Computed values

[TASK] O (Cmme) (remark: doubtful): reciprocal of the direction-averaged inverse hole effective mass = 2.491 mₑ
[MACE-MPA-0 (machine-learned potential)] CoPt3Al2 (P4mm): cell volume per atom = 14.0 Å³ per atom
[PET-OMAD-S (machine-learned potential)] Ba2Ag4InPb3 (P-4m2): E_form = -0.27 eV/atom
[MACE-MPA-0 (machine-learned potential)] MgCoAgIn (P-42m): elastic stiffness constant C44 = 56.51 GPa, Poisson's ratio (Voigt–Reuss–Hill average) = 0.339, longitudinal sound speed in the polycrystalline material = 4.073 km/s, vt (polycrystal) = 2.010 km/s, elastic Debye temperature θD = 261.8 K
[DFT-r2SCAN] Hf2MoGe2 (P4/mbm): electronic DOS in a window of about ±0.2 eV centered on the Fermi energy = 0.269 states/eV per atom
[DFT (LDA)] AgAuAl2O4 (P-6m2): E_form = -2.29 eV/atom
[rev-vdW-DF2] Ba4Se3 (C2/m), using the Sr4Se3 cell parameters: electronic DOS in a window of about ±0.2 eV centered on the Fermi energy = 0.542 states/eV per atom
[DFT (LDA)] Li5HF4 (R-3m): conduction-band effective mass = 0.74 mₑ
[TM] NbMo3SSe7 (Pm) (remark: doubtful: it includes the strain energy of another functional's geometry): E_form = -0.80 eV/atom
[DFT-r2SCAN] ZrGe (Pnma): a-axis length = 7.099 Å, b-axis lattice constant = 3.914 Å, c-axis length = 5.410 Å, volumetric mass density = 7.240 g/cm³, mean nearest-neighbour (NN) spacing = 2.697 Å, distance from germanium to the closest atom in its first coordination shell = 2.649 Å
[MACE-MPA-0 (machine-learned potential)] Y3IrZn2 (P4/mmm): cell volume per atom = 21.9 Å³ per atom
[DFT-PBEsol] ordered SnS0.2Se0.8 (C2/m), at 6 GPa: cell volume per atom = 23.6 Å³ per atom